{"compound": "reaction of HF with SiH2(OH)–Ge(GeH3)3 (model compound for SiGe) that cleaves the Si–Ge linkage in aqueous solution", "system": "1 M etchant, 3 more waters treated explicitly, associative channel", "method": "r2SCAN-D4/SMD//B3LYP-D4", "remark": "this method missed its lab check; the change with temperature is unreliable; ωB97M-V's barriers for Ge and SiGe are far above those from measured etch rates", "log10 of the Eyring rate constant per bond (s⁻¹) at 80 °C and 1 M etchant": 3.9}
{"compound": "aqueous cleavage of the Ge-Ge bond of Ge(OGeH3)3-GeH3 (a cluster model of germanium under its native oxide) by water", "system": "associative route in pure H₂O, 3 explicit waters in addition to the reactants", "method": "PBE0-D3(BJ)/SMD//B3LYP-D4", "remark": "this method missed its lab check; the change with temperature is unreliable; ωB97M-V's barriers for Ge and SiGe are far above those from measured etch rates", "per-bond log10 TST rate (rate in s⁻¹) in water alone at T = 80 °C": -10.9, "per-bond log10 TST rate (rate in s⁻¹) in water alone at T = 160 °C": -8.2}
{"compound": "scission by HF(aq) with HCl(aq) of the Si–N bond in the Si(OH)3-NH2 cluster model of SiN_x", "system": "1 M pre-complexed etchant, +3 explicit H2O, associative route", "method": "LC-ωPBE-D3(BJ)/SMD//B3LYP-D4", "remark": "this method missed its lab check; the change with temperature is unreliable; ωB97M-V's Si-N barriers are far below those from measured etch rates", "lg(k/s⁻¹) per bond from Eyring theory at 80 °C and c(preassociated etchant) = 1 mol/L": 9.2}
{"compound": "aqueous cleavage of the Si-H bond of Si(SiH3)(NH2)(OH)-H (a cluster model of silicon with nitrogen) by water", "system": "associative route in pure H₂O, 3 explicit waters in addition to the reactants", "method": "ωB97M-V/C-PCM//B3LYP-D4", "remark": "this method missed its lab check; the change with temperature is unreliable; probably overstates the barrier, as another protonated group would leave first", "per-bond log10 TST rate (rate in s⁻¹) in water alone at T = 80 °C": -1.0, "per-bond log10 TST rate (rate in s⁻¹) in water alone at T = 160 °C": 0.0}
{"compound": "the aqueous cleavage of the Si-C bond of SiF3-CH3 (a cluster model of a low-k organosilicate) by HF", "system": "no further explicit waters, etchant at 1 mol/L, direct path with no adduct", "method": "ωB97M-V/C-PCM//B3LYP-D4", "remark": "this method missed its lab check; the change with temperature is unreliable", "log10 of the Eyring rate constant per bond (s⁻¹) at 80 °C and 1 M etchant": -14.4}
{"compound": "the aqueous cleavage of the Zr-O bond of ZrF3-OZr(OH)3 (a cluster model of ZrO2) by OH⁻", "system": "3 further explicit waters, etchant at 1 mol/L, hydrolysis", "method": "LC-ωPBE-D3(BJ)/SMD//B3LYP-D4", "remark": "this method missed its lab check; the change with temperature is unreliable; the metal has fewer neighbors than in many solids, so may react far more easily than its film; the metal may hold too few waters; ωB97M-V's barriers on metals are below measured ones; forms with a further bridge, which can be much lower, were left out", "log10 of the Eyring rate constant per bond (s⁻¹) at 80 °C and 1 M etchant": 3.9}
{"compound": "the aqueous cleavage of the B-O bond of B(OH)2-OSi(OH)3 (a cluster model of borosilicate glass) by HF with H3O⁺", "system": "3 further explicit waters, etchant at 1 mol/L, its parts already together, associative path", "method": "ωB97M-V/C-PCM//B3LYP-D4", "remark": "this method missed its lab check; the change with temperature is unreliable", "lg(k/s⁻¹) per bond from Eyring theory at 80 °C and c(preassociated etchant) = 1 mol/L": 4.6}
{"compound": "Si–Cl hydrolysis of Si(OH)3-Cl (aqueous, HF-assisted)", "system": "3 extra explicit H2O, [etchant] = 1 M, direct route, no adduct", "method": "PBE0-D3(BJ)/SMD//B3LYP-D4", "remark": "this method missed its lab check; the change with temperature is unreliable", "log10 of the Eyring rate constant per bond (s⁻¹) at 80 °C and 1 M etchant": 3.3}